DFT results

When tetragonal La2Pd3CuSi4 (P-4m2) is calculated with PET-OMAD-S (machine-learned potential), the Voigt–Reuss–Hill shear modulus is 43.22 GPa, the isotropic Young's modulus in the Voigt–Reuss–Hill (VRH) scheme is 115.5 GPa, the C11 is 173.6 GPa, the C12 is 77.20 GPa, the C13 is 97.26 GPa and the C33 is 170.5 GPa. When InAl4N2P3 (R3m) is calculated with SevenNet-0 (machine-learned potential), the Voigt–Reuss–Hill shear modulus is 32.60 GPa, the isotropic Young's modulus in the Voigt–Reuss–Hill (VRH) scheme is 87.91 GPa, the C11 is 138.7 GPa, the C12 is 74.11 GPa, the C13 is 65.65 GPa and the C33 is 184.2 GPa. We ran SevenNet-l3i5 (machine-learned potential) on Mn2IrCo2PdAl2 (Imma) and found that its Voigt–Reuss–Hill shear modulus is 50.68 GPa, its isotropic Young's modulus in the Voigt–Reuss–Hill (VRH) scheme is 138.5 GPa, its maximum zone-centre vibrational frequency of the computational cell is 326.9 cm⁻¹, its E − E(P-4m2 ordering) is 68.35 meV per atom, its Hill-averaged Poisson ratio is 0.366 and its polycrystalline longitudinal elastic wave velocity vl is 5.133 km/s. When orthorhombic In4AlPAs4 (Imm2) is calculated with PET-OMAD-S (machine-learned potential), the Voigt–Reuss–Hill shear modulus is 26.98 GPa, the isotropic Young's modulus in the Voigt–Reuss–Hill (VRH) scheme is 70.04 GPa, the Hill-averaged Poisson ratio is 0.298, the HV (empirical estimate) is 4.074 GPa, the polycrystalline longitudinal elastic wave velocity vl is 4.276 km/s and the transverse wave speed cT in a polycrystalline solid is 2.294 km/s. We ran PET-OMat-S (machine-learned potential) on tetragonal NbV4Au5 (P4/mmm) and found that its Voigt–Reuss–Hill shear modulus is 41.23 GPa, its isotropic Young's modulus in the Voigt–Reuss–Hill (VRH) scheme is 113.0 GPa, its C11 is 174.1 GPa, its C12 is 106.7 GPa, its C13 is 154.5 GPa and its C33 is 213.3 GPa. When hexagonal LaPdP (P63/mmc) is calculated with PET-OMAD-S (machine-learned potential), the Voigt–Reuss–Hill shear modulus is 45.22 GPa, the isotropic Young's modulus in the Voigt–Reuss–Hill (VRH) scheme is 119.2 GPa, the C11 is 194.3 GPa, the C12 is 91.19 GPa, the C13 is 75.07 GPa and the C33 is 135.3 GPa. When trigonal RbAgRuCl6 (P312) is calculated with MACE-MPA-0 (machine-learned potential), the Voigt–Reuss–Hill shear modulus is 3.77 GPa, the isotropic Young's modulus in the Voigt–Reuss–Hill (VRH) scheme is 10.14 GPa, the C11 is 22.05 GPa, the C12 is 13.75 GPa, the C13 is 6.99 GPa and the C33 is 10.64 GPa. When cubic CsVN2 (Fd-3m) is calculated with DFT (r2SCAN), the Voigt–Reuss–Hill shear modulus is 49.68 GPa, the isotropic Young's modulus in the Voigt–Reuss–Hill (VRH) scheme is 130.4 GPa, the C11 is 160.8 GPa, the C12 is 92.84 GPa and the C44 is 64.06 GPa. We ran PET-OMat-S (machine-learned potential) on tetragonal TiNb2PtCu6 (P4mm) and found that its Voigt–Reuss–Hill shear modulus is 46.84 GPa, its isotropic Young's modulus in the Voigt–Reuss–Hill (VRH) scheme is 127.0 GPa, its C11 is 200.1 GPa, its C12 is 106.8 GPa, its C13 is 136.2 GPa and its C33 is 167.0 GPa. We ran PET-MAD-S 1.6+D3(BJ) (machine-learned potential) on rhombohedral HgZnSSe (R3m) and found that its Voigt–Reuss–Hill shear modulus is 19.22 GPa, its isotropic Young's modulus in the Voigt–Reuss–Hill (VRH) scheme is 52.00 GPa, its C11 is 81.72 GPa, its C12 is 40.96 GPa, its C13 is 44.10 GPa and its C33 is 114.4 GPa. We ran EAM (force field) on orthorhombic NiCuAl2 (Imm2) (remark: doubtful: it relaxed to a cell whose proportions differ from the given one's by over 8%) and found that its Voigt–Reuss–Hill shear modulus is 22.45 GPa, its isotropic Young's modulus in the Voigt–Reuss–Hill (VRH) scheme is 61.06 GPa, its Hill-averaged Poisson ratio is 0.360, its polycrystalline longitudinal elastic wave velocity vl is 4.440 km/s, its transverse wave speed cT in a polycrystalline solid is 2.077 km/s and its elastic Debye temperature θD is 288.5 K. We ran PET-OMAD-S (machine-learned potential) on hexagonal Zr6SiSb2 (P-62m) and found that its Voigt–Reuss–Hill shear modulus is 50.53 GPa, its isotropic Young's modulus in the Voigt–Reuss–Hill (VRH) scheme is 131.2 GPa, its C11 is 174.9 GPa, its C12 is 76.66 GPa, its C13 is 84.51 GPa and its C33 is 138.1 GPa. We ran MACE-MPA-0 (machine-learned potential) on tetragonal Li2CuCl3 (I4/mmm) and found that its Voigt–Reuss–Hill shear modulus is 16.37 GPa, its isotropic Young's modulus in the Voigt–Reuss–Hill (VRH) scheme is 42.95 GPa, its C11 is 60.08 GPa, its C12 is 19.80 GPa, its C13 is 30.69 GPa and its C33 is 61.42 GPa. When orthorhombic Pt2Pd3Ni3 (Pmmm) is calculated with EAM (force field), the Voigt–Reuss–Hill shear modulus is 57.17 GPa, the isotropic Young's modulus in the Voigt–Reuss–Hill (VRH) scheme is 157.1 GPa, the Hill-averaged Poisson ratio is 0.374, the polycrystalline longitudinal elastic wave velocity vl is 4.534 km/s, the transverse wave speed cT in a polycrystalline solid is 2.033 km/s and the elastic Debye temperature θD is 288.2 K. We ran DFT (PBEsol) on rhombohedral LaIrH6 (R-3m) (fixed LaCrH6 cell) and found that its Voigt–Reuss–Hill shear modulus is 48.65 GPa, its isotropic Young's modulus in the Voigt–Reuss–Hill (VRH) scheme is 120.2 GPa, its C11 is 158.1 GPa, its C12 is 41.87 GPa, its C13 is 42.66 GPa and its C33 is 117.7 GPa. When tetragonal AgCu2PSe4 (P-42m) is calculated with MACE-MPA-0 (machine-learned potential), the Voigt–Reuss–Hill shear modulus is 5.95 GPa, the isotropic Young's modulus in the Voigt–Reuss–Hill (VRH) scheme is 15.89 GPa, the C11 is 26.38 GPa, the C12 is 10.38 GPa, the C13 is 9.66 GPa and the C33 is 32.67 GPa. We ran PET-OMAD-S (machine-learned potential) on trigonal Al4NPAs2 (P3m1) and found that its Voigt–Reuss–Hill shear modulus is 28.46 GPa, its isotropic Young's modulus in the Voigt–Reuss–Hill (VRH) scheme is 76.96 GPa, its C11 is 114.6 GPa, its C12 is 80.74 GPa, its C13 is 55.00 GPa and its C33 is 173.3 GPa. When monoclinic Zr4FePdP2 (Pm) is calculated with PET-OMat-S (machine-learned potential), the Voigt–Reuss–Hill shear modulus is 52.96 GPa, the isotropic Young's modulus in the Voigt–Reuss–Hill (VRH) scheme is 140.8 GPa, the Hill-averaged Poisson ratio is 0.330, the polycrystalline longitudinal elastic wave velocity vl is 5.469 km/s, the transverse wave speed cT in a polycrystalline solid is 2.757 km/s and the elastic Debye temperature θD is 354.2 K. When Au2AlGaO4 (R-3m) (on the lattice of Ag2AlGaO4) is calculated with DFT (PBEsol), the Voigt–Reuss–Hill shear modulus is 67.34 GPa, the isotropic Young's modulus in the Voigt–Reuss–Hill (VRH) scheme is 180.5 GPa, the C11 is 294.1 GPa, the C12 is 107.5 GPa and the C13 is 112.6 GPa. When monoclinic Y2Ag2Al3 (C2/m) is calculated with PET-OMat-S (machine-learned potential), the Voigt–Reuss–Hill shear modulus is 40.25 GPa, the isotropic Young's modulus in the Voigt–Reuss–Hill (VRH) scheme is 102.9 GPa, the Hill-averaged Poisson ratio is 0.278, the polycrystalline longitudinal elastic wave velocity vl is 4.910 km/s, the transverse wave speed cT in a polycrystalline solid is 2.723 km/s and the elastic Debye temperature θD is 328.7 K. When Y5Se4S (I4/mmm) is calculated with PET-OMAD-S (machine-learned potential), the Voigt–Reuss–Hill shear modulus is 27.93 GPa, the isotropic Young's modulus in the Voigt–Reuss–Hill (VRH) scheme is 75.59 GPa, the C11 is 125.7 GPa, the C12 is 106.2 GPa, the C13 is 24.20 GPa and the C33 is 211.3 GPa. We ran PET-OMat-S (machine-learned potential) on rhombohedral Nb6Cu7 (R-3m) and found that its Voigt–Reuss–Hill shear modulus is 60.42 GPa, its isotropic Young's modulus in the Voigt–Reuss–Hill (VRH) scheme is 160.8 GPa, its C11 is 242.0 GPa, its C12 is 144.6 GPa, its C13 is 98.13 GPa and its C33 is 258.2 GPa. We ran DFT (r2SCAN) on tetragonal W5Mo3 (P4/mmm) and found that its Voigt–Reuss–Hill shear modulus is 151.6 GPa, its isotropic Young's modulus in the Voigt–Reuss–Hill (VRH) scheme is 389.7 GPa, its C11 is 539.9 GPa, its C12 is 182.3 GPa, its C13 is 185.2 GPa and its C33 is 538.2 GPa. We ran EAM (force field) on Fe2Co2Al7 (C2/m) and found that its Voigt–Reuss–Hill shear modulus is 22.95 GPa, its isotropic Young's modulus in the Voigt–Reuss–Hill (VRH) scheme is 63.28 GPa, its Hill-averaged Poisson ratio is 0.379, its polycrystalline longitudinal elastic wave velocity vl is 5.304 km/s, its transverse wave speed cT in a polycrystalline solid is 2.345 km/s and its elastic Debye temperature θD is 318.6 K.